## Gd2YTaO7 in Cmcm
DFT (r2SCAN) results
shortest Ta–O bond length: 1.97 angstrom
shortest Gd–O bond length: 2.23 angstrom
shortest Y–O bond length: 2.31 angstrom

## YBi2TaO7 in Imma
DFT (r2SCAN) results
shortest Ta–O bond length: 1.93 angstrom
shortest Y–O bond length: 2.24 angstrom
shortest Bi–O bond length: 2.30 angstrom

## Cm5Ru2O12 in C2/m
DFT (r2SCAN) results
shortest Ru–O bond length: 1.94 angstrom
Cm–O nearest-neighbor distance: 2.34 angstrom

## LaPd4Ga in Cmmm
DFT (r2SCAN) results
shortest Pd–Ga bond length: 2.60 angstrom
shortest La–Pd bond length: 2.97 angstrom

## MgHf3Pd12 in P4/mmm
DFT (r2SCAN) results
shortest Hf–Pd bond length: 2.73 angstrom
first-neighbor distance r(Pd–Pd): 2.80 angstrom
shortest Mg–Pd bond length: 2.81 angstrom

## LuCoSn in Pnma
DFT (r2SCAN) results
shortest Co–Sn bond length: 2.61 angstrom
shortest Lu–Co bond length: 2.88 angstrom

## Pd5Cu2Te in I4/mmm
DFT (r2SCAN) results
shortest Pd–Cu bond length: 2.73 angstrom
first-neighbor distance r(Pd–Pd): 2.73 angstrom
shortest Pd–Te bond length: 2.73 angstrom

## SrCe2N3 in P6_3/mmc
DFT (r2SCAN) results
shortest Ce–N bond length: 2.42 angstrom
shortest Sr–N bond length: 2.74 angstrom

## Sc9S2 in Cmc21
DFT (r2SCAN) results
shortest Sc–S bond length: 2.68 angstrom
first-neighbor distance r(Sc–Sc): 2.99 angstrom

## ZnIn2Se4 in Fd-3m
r2SCAN+rVV10 results
shortest Zn–Se bond length: 2.48 angstrom
shortest In–Se bond length: 2.74 angstrom

## Pt2AlSn4 in R-3m
DFT (r2SCAN) results
shortest Pt–Al bond length: 2.51 angstrom
shortest Pt–Sn bond length: 2.75 angstrom

## Ca6PuO8 in Fm-3m
r2SCAN+U results
shortest Pu–O bond length: 2.21 angstrom
shortest Ca–O bond length: 2.41 angstrom

## KAuUSe3 in Cmcm
r2SCAN+rVV10 results
shortest Au–Se bond length: 2.55 angstrom
shortest U–Se bond length: 2.88 angstrom
shortest K–Se bond length: 3.31 angstrom

## KAgNpBr6 in P-31c
r2SCAN+U results
shortest Np–Br bond length: 2.78 angstrom
shortest Ag–Br bond length: 2.89 angstrom
shortest K–Br bond length: 3.28 angstrom

## MgScGaCl6 in P-31c
r2SCAN+rVV10 results
shortest Sc–Cl bond length: 2.49 angstrom
shortest Mg–Cl bond length: 2.50 angstrom
shortest Ga–Cl bond length: 2.96 angstrom

## La2Pt3Ge in Pmm2
DFT (r2SCAN) results
shortest Pt–Ge bond length: 2.45 angstrom
first-neighbor distance r(Pt–Pt): 2.69 angstrom
shortest La–Pt bond length: 3.11 angstrom

## Ti2CoCu in Fm-3m
DFT (r2SCAN) results
shortest Ti–Co bond length: 2.62 angstrom
shortest Ti–Cu bond length: 2.62 angstrom

## Rb4GeSe4 in P4_2/nmc
r2SCAN+rVV10 results
shortest Ge–Se bond length: 2.37 angstrom
shortest Rb–Se bond length: 3.45 angstrom

## CuGaSeS in I212121
DFT (r2SCAN) results
shortest Cu–S bond length: 2.28 angstrom
shortest Ga–S bond length: 2.32 angstrom
shortest Ga–Se bond length: 2.41 angstrom

## IrPdSb4 in P2_1/c
DFT (r2SCAN) results
shortest Ir–Sb bond length: 2.63 angstrom
shortest Pd–Sb bond length: 2.68 angstrom

## Hg3USe2Cl6 in C2/m
r2SCAN+rVV10 results
shortest Hg–Se bond length: 2.53 angstrom
shortest U–Cl bond length: 2.61 angstrom

## C15H9BrCrO3 in P-1
r2SCAN+rVV10 results
shortest H–C bond length: 1.08 angstrom
shortest C–O bond length: 1.16 angstrom
first-neighbor distance r(C–C): 1.38 angstrom
shortest Cr–C bond length: 1.82 angstrom
shortest C–Br bond length: 1.90 angstrom

## SrCaCu2O4 in I4/mmm
r2SCAN+U results
shortest Cu–O bond length: 1.94 angstrom
shortest Ca–O bond length: 2.55 angstrom
shortest Sr–O bond length: 2.55 angstrom

## Ca2Ir3Ge in R-3m
DFT (r2SCAN) results
shortest Ir–Ge bond length: 2.58 angstrom
shortest Ca–Ir bond length: 3.00 angstrom

## Tl2ReBr2Cl4 in I4/mmm
r2SCAN+rVV10 results
shortest Re–Cl bond length: 2.35 angstrom
shortest Re–Br bond length: 2.51 angstrom
shortest Tl–Br bond length: 3.48 angstrom

## Cr2Te3 in R-3
r2SCAN+rVV10 results
shortest Cr–Te bond length: 2.72 angstrom

## MnP4O12 in P2_1
r2SCAN+U results
shortest P–O bond length: 1.45 angstrom
shortest Mn–O bond length: 1.85 angstrom

## C12H8CdI2N2 in C2/c
r2SCAN+rVV10 results
shortest H–C bond length: 1.08 angstrom
shortest N–C bond length: 1.32 angstrom
first-neighbor distance r(C–C): 1.36 angstrom
shortest N–Cd bond length: 2.37 angstrom
shortest H–I bond length: 2.88 angstrom

## CsAgHgTe2 in C2/m
r2SCAN+rVV10 results
shortest Hg–Te bond length: 2.76 angstrom
shortest Ag–Te bond length: 2.79 angstrom
shortest Cs–Te bond length: 3.73 angstrom

## L21 ScPd2Ga
DFT (r2SCAN) results
shortest Pd–Ga bond length: 2.74 angstrom
shortest Sc–Pd bond length: 2.74 angstrom

## ScFe2GaC in Cmcm
DFT (r2SCAN) results
shortest Fe–C bond length: 1.79 angstrom
shortest Fe–Ga bond length: 2.39 angstrom
shortest Sc–C bond length: 2.48 angstrom

## Rb4CdV5O15Cl in P4
DFT (r2SCAN) results
shortest V–O bond length: 1.58 angstrom
shortest Cd–O bond length: 2.23 angstrom
shortest Cd–Cl bond length: 2.59 angstrom
shortest Rb–O bond length: 2.89 angstrom